Simulation summary

clean (111) facet of Cu, reaction [C8H17O3P]H* + RuO4 → [C8H17O3P]ORuO2(OH)* at a full inhibitor layer of octylphosphonic acid (bound by OctPO3H2 → PC8H18O3* + ½ H2; 5.4 per nm²), in-plane cell area 1.48 nm² by r²SCAN+rVV10 => Bader charge of the reacting C atom at the transition state -0.07 e, Bader charge of the reacting H atom at the transition state 0.40 e